K2AlBZrO6 (R3m, no. 160) by PBE → average high-frequency dielectric constant 3.203, orientationally averaged refractive index in the long-wavelength limit 1.790, double refraction (ne − no) -0.139
WTeSe (C2/m, no. 12), ultrathin sheet, 2 layers by rev-vdW-DF2 → ionization energy 4.83 eV
TaNbN2 (Imm2), (010) surface, 8.6 Å film by PBEsol → work function 4.79 eV
GeSiO4(001) (P2_1/c, no. 14), 7.0 Å film by HSE06@PBE → theoretical bandgap 4.83 eV
elemental silicon (Si), (110) face, 9.7 Å film, hydrogen-capped by rev-vdW-DF2 → electron affinity χ 3.56 eV
NbSnS3Se (Cm, no. 8), ultrathin sheet, 1 layer by LDA → electronic DOS in a window of about ±0.2 eV centered on the Fermi energy 0.211 states/eV per atom
ScGa2AlN4 (P-42m, no. 111), lead dopant on a gallium site (Pb_Ga), 1 in 8 by SCAN (remark: doubtful: it includes the strain energy of another functional's geometry) → energy of substitution 3.84 eV
PtTeSe, ultrathin sheet by PBEsol (remark: doubtful) → ionization energy 4.87 eV
TaMoS2Se2 (P-6m2), Sb substituting for Mo, under -3% of biaxial strain in the (0001) plane (on the ordered crystal's own axes), 1 in 4 by LDA (remark: doubtful: it includes the strain energy of another functional's geometry) → energy of substitution 5.78 eV
Cs2FI (P4/mbm, no. 127) by r2SCAN → cell parameter a 8.837 Å, c 4.236 Å
Hg2SSe (P3m1), (11-20) surface, 4.3 Å film by PBE (remark: doubtful: it includes the strain energy of another functional's geometry) → γ_surf 0.15 J m⁻²
In5Sn(010) (C2/m, no. 12), 3.4 Å film by PBEsol → theoretical bandgap 0.00 eV
SnSiO4(100) (Pmn2_1, no. 31), 8.9 Å film by TPSS → ionization energy 6.39 eV
BAs (P-6m2), Ge substituting for As (site 1 of 2), 12.5% Ge by rev-vdW-DF2 → cell parameter a 3.402 Å, c 7.182 Å, average distance from the impurity site to the 3 nearest atoms 1.970 Å, change in average atomic volume -1.837 %
Ge2SiC (R3m, no. 160) by PET-OMAD-S (machine-learned potential) → V/N 16.2 Å^3/atom
SrMgSeTe(11-20) (R3m, no. 160), 6.5 Å film by MACE-MPA-0 (machine-learned potential) → γ_surf 0.50 J m⁻²
WSTe (R3m, no. 160), ultrathin sheet, 1 layer by r2SCAN+D3(BJ) → theoretical smallest direct gap 1.682 eV
WAl12(001) (Im-3, no. 204), 11.3 Å film by PBE → electronic DOS in a window of about ±0.2 eV centered on the Fermi energy 0.392 states/eV per atom
MgZn7O8 (Fm-3m, no. 225) by PBEsol+D3(BJ) → ΔH_mix relative to ZnO (Fm-3m) and MgO (Fm-3m) -12.13 meV/atom
Zr2Fe (I4/mcm), (101) surface, 4.2 Å film by PBEsol → work function 3.67 eV
GaAlAsBi(11-20) (R3m, no. 160), 10.8 Å film by PET-OMAD-S (machine-learned potential) → γ_surf 0.39 J m⁻²
Fe2CoNi (Pmmm), (110) surface, 8.1 Å film by r2SCAN → theoretical bandgap 0.00 eV
Y3In3Ga2N8 (Cm, no. 8) by LDA → formation energy -0.83 eV/atom
zircon-type bismuth vanadium tetraoxide(110), 5.2 Å film by HSE06 → electron affinity χ 4.05 eV
CdBi2O6 (Pmn2_1, no. 31) by MACE-MPA-0+D3(BJ) (machine-learned potential) → Voigt–Reuss–Hill shear modulus 46.81 GPa, Hill-averaged Young's modulus 120.6 GPa, highest Γ-point phonon frequency of the simulation cell 678.6 cm⁻¹, Hill-averaged Poisson ratio 0.288, polycrystalline P-wave velocity 4.453 km s⁻¹, transverse elastic wave velocity in the polycrystal 2.428 km s⁻¹
rhombohedral tetraaluminium tricarbide, neutral vacancy on the aluminum sublattice (V_Al) (site 2 of 2), 28-atom cell by PBEsol → mean radial shift ⟨Δr⟩ of the defect's first neighbours (negative if inward) 0.160 Å, maximum atomic displacement in the host lattice 0.302 Å
NaHS (P21/m), (001) surface, 11.6 Å film by PBEsol → electron affinity χ 2.02 eV
LaNiSi(110) (I4_1md, no. 109), 4.4 Å film by PBEsol → electronic DOS in a window of about ±0.2 eV centered on the Fermi energy 0.863 states/eV per atom
SnGe4 (Cm, no. 8), neutral vacancy on the germanium sublattice (V_Ge) (site 5 of 5), 30-atom cell by r2SCAN → electronic DOS in a window of about ±0.4 eV centered on the Fermi energy 0.247 states/eV per atom
AlHfN2F(11-20) (P-6m2, no. 187), 8.3 Å film by PBE → γ_surf 1.15 J m⁻²
HfO2, (001) film, about 8 Å thick, with W for the outermost Hf by HSE06@PBE → theoretical smallest direct gap 1.584 eV
IrCoSi2(100) (P2_1, no. 4), 13.7 Å film by PW91 → work function 4.62 eV